Simulation summary

PET-OMat-S (machine-learned potential) gives GeSb<sub>2</sub>Se<sub>2</sub>Te<sub>2</sub> in R-3m, no. 166 ((10-10) plane strained biaxially by +1%) a volume of 27.7 Å³ per atom.